{"formula": "the reaction AlH(CH3)2* → Al(CH3)2* + H* on Al/Ni-terminated NiAl(110) precovered with 3.7 (Cp) per nm²", "case": "1.64 nm² cell", "xc": "optB88-vdW//rev-vdW-DF2", "remark": "this method puts whole depositions too far uphill; the layer rearranges into a higher form than its reference, and a lower one may exist; an adsorbed state may be short-lived", "reaction energy relative to isolated adsorbed species, without coadsorbate interactions [eV]": 0.15}
{"formula": "hydroxylated β-Ga2O3 substrate, (010) face, OH site density 5.8 nm^-2 (terminal) and 5.8 nm^-2 (bridging)", "case": "reaction O-GaEt2* + O3 → O-GaEt(CH2CH2-OOOH)* (oxidant's insertion; following O-H* + GaEt3 → O-GaEt2* + C2H6; the grafted Ga is bonded to one O and one OH of the surface), surface cell area 1.37 nm²", "xc": "r2SCAN+rVV10", "remark": "not checked against measurements", "reaction energy relative to the separated reactants [eV]": -2.21, "reaction energy at the most stable site found, from separated reactants to product [eV]": -2.82}
{"formula": "In-Ga-Zn oxide (amorphous, 2:1:3 metal atomic ratio)", "case": "O atom (bonded to 1 In, 1 Ga and 1 Zn; 2.93 Å from the defect) at interstitial H (charge -1; as H on metal; nearest metals Zn at 1.6 Å, Zn at 1.7 Å, Ga at 2.5 Å, Zn at 2.5 Å and Ga at 3.0 Å)", "xc": "r²SCAN", "remark": "such values missed their lab check; a learned potential made the glass; usually not the lowest form at this charge", "nuclear quadrupole coupling constant C_Q of ¹⁷O [MHz]": -6.00, "EFG tensor asymmetry": 0.66}
{"formula": "amorphous Ga-Zn oxide (Ga:Zn = 5:1)", "case": "O atom (bonded to 2 Ga and 1 Zn at 1.84 to 1.92 Å), defect-free, quenched sample 4", "xc": "HSE06 on r2SCAN geometries", "remark": "such values missed their lab check; a learned potential made the glass", "nuclear quadrupole coupling constant C_Q of ¹⁷O [MHz]": 5.98}
{"formula": "ZnO", "case": "vacancy–F defect pair (V_Zn–F_O), N↑ − N↓ equivalent to 1 μB at q = 0 and 0 μB at q = -1", "xc": "DD-r2SCAN", "remark": "such values missed their lab check", "vertical photoluminescence energy for electron capture at charge 0 [eV]": 1.10, "Franck-Condon photoionization energy for electron release from charge -1 [eV]": 2.82, "classical (Franck-Condon) emission energy for radiative hole capture at charge -1 [eV]": 0.53, "vertical optical ionization energy, hole to the valence band, initial charge state 0 [eV]": 2.25}
{"formula": "gaseous CClBrI", "case": "name: bromochloroiodomethyl radical", "xc": "G0W0@ωB97X-D3(BJ)//ωB97X-D3(BJ)", "remark": "not checked against measurements", "EB of occupied level 13 (numbered from the HOMO, degenerate levels grouped) [eV]": 22.6, "EB of occupied level 14 (numbered from the HOMO, degenerate levels grouped) [eV]": 25.3, "EB of occupied level 15 (numbered from the HOMO, degenerate levels grouped) [eV]": 27.7}
{"formula": "clean (111) surface of iridium", "case": "band of the bend of CH bonded to two C and Pt (mixed with the bend of CH bonded to two C and Ir; C-C stretch of CH bonded to two C and Pt; the 2nd highest in wavenumber of 4 such; one mode per cell) at the reacting site after the step Pt(MeCp)Me3 → Pt(MeCp)Me2* + Me*, 1.0 nm² supercell", "xc": "rev-vdW-DF2", "remark": "such values missed their lab check in r2SCAN+rVV10; other bonds also changed, which the equation doesn't show; the product may have lower forms", "harmonic vibrational frequency [cm^-1]": 1044}
{"formula": "Ge", "case": "Li–In defect pair (Li_i–In_Ge), ground-state configuration in each charge state", "xc": "r²SCAN", "defect relaxation volume for q = 0 [Å^3]": 18.0, "rate of change of formation energy with (001) in-plane biaxial tensile strain at charge 0 [meV/%]": -105, "strain derivative of the defect formation energy for uniaxial stress along [110] (tensile strain positive), charge state 0, minimum over defect orientations [meV/%]": -58, "rate of change of the formation energy with uniaxial-stress tensile strain along [110], q = 0, highest value over orientations [meV/%]": -45}
{"formula": "HfO2:Y (Pca2₁, 12.5% cation-site substitution, 3.12% of O sites vacant for charge balance)", "case": "epitaxial constraint: polar phase (111), biaxial strain +2%, orientation of lowest energy for this phase, 1 SQS, Hf28Y4O62", "xc": "PBEsol", "remark": "not checked against measurements", "energy relative to the polar orthorhombic Pca2_1 film [meV per formula unit]": 0.0}
{"formula": "1L In2Se2Te (α-In2Se3 prototype, bottom→top Se-In-Se-In-Te)", "case": "reversed state with the fourfold cation uppermost, in-plane lattice held at the polar value, polar state having the fourfold cation beneath", "xc": "PBEsol", "remark": "not checked against measurements; the gap closes away from the polar form, so it's sensitive to the k-mesh", "total energy minus that of the polar structure [meV per 5-atom cell]": 3.10}
{"formula": "hexagonal BN", "case": "vacancy–Si defect pair (V_N–Si_B), at the measured lattice, charge +1, spin 1/2, about C2 symmetry, nucleus: Si with 2 N at 1.71 Å, part of the defect, 2.21 Å from the atom with the most spin", "xc": "HSE06", "remark": "the isotropic part lacks core polarization", "²⁹Si principal hyperfine coupling constant (smallest in magnitude) [MHz]": 89.4, "intermediate-magnitude principal value of the ²⁹Si hyperfine tensor [MHz]": 153, "²⁹Si HF tensor principal value Aii (largest in magnitude) [MHz]": 161}
{"formula": "reaction SiOCH3* → CH3O* + Si* on Si-terminated ZrSi2(021) (axes c < a < b)", "xc": "rev-vdW-DF2", "remark": "not checked against measurements", "reaction energy relative to isolated adsorbed species, without coadsorbate interactions [eV]": -0.40}